## NaSn2As3 (Cmc21)
r2SCAN+rVV10 results
cell volume per atom: 28.8 Å3/atom

## tetragonal Mn2AlSi (I4/mmm, no. 139)
r²SCAN results
elongation of the equilibrium crystal habit: 1.13
flatness of the minimum-surface-energy crystal shape: 1
mean specific surface energy of the Wulff polyhedron: 1.42 J/m^2
energy of formation of a 5 nm nanocrystal: -0.155 eV per atom
equilibrium morphology sphericity: 0.90

## CaCd2ZnS4 (Pc)
the study of doping limits (r2SCAN, against HSE06's band edges) results
p-type pinning energy relative to the VBM: 0.68 eV

## orthorhombic Ba4Pd2HfO8 (Cmmm, no. 65)
HSE06 results
cell volume per atom: 17.1 Å3/atom

## monoclinic Tl6Cd2Br3Cl7 (Pm, no. 6), (21-1) surface plane
r2SCAN+rVV10 results
γ_surf: 0.26 J/m^2

## orthorhombic Ta6PdBi (Cmcm, no. 63)
PBEsol results
theoretical band gap: 0.00 eV

## Ca6Cd2As2S5 (R-3m)
r²SCAN results
cell volume per atom: 23.6 Å3/atom

## cubic Pd16S7 (I-43m, no. 217)
PBEsol results
net magnetic moment μ: 0.00 Bohr magnetons per atom

## rhombohedral GdRh3 (R-3m, no. 166), (10-10) surface plane
r²SCAN results
γ_surf: 1.93 J/m^2

## ScMnCo2 (Fm-3m)
r²SCAN results
net magnetic moment μ: 1.11 Bohr magnetons per atom

## tetragonal Ta2Ni3Pd3 (P4mm, no. 99)
r²SCAN results
formation energy per atom: -0.37 eV per atom

## ScNiAl (Imma), (101) surface, another cut, no spin
r²SCAN results
WF: 3.14 eV

## monoclinic Sc8C5 (C2/m, no. 12)
r²SCAN results
G: 48 GPa
Young's modulus of elasticity: 125 GPa

## tetragonal LiAgCdSiS4 (I-4, no. 82), palladium on the silver site
the study of a defect (r2SCAN+rVV10, against HSE06's band edges) results
defect formation energy for a midgap Fermi level, minimized over the allowed atomic chemical potentials: 1.29 eV

## cubic TiFeIrGa (F-43m, no. 216), (110) surface plane
r2SCAN+rVV10 results
WF: 4.73 eV

## triclinic CsK2SnBS5 (P-1, no. 2)
r2SCAN+rVV10 results
theoretical smallest direct gap: 2.51 eV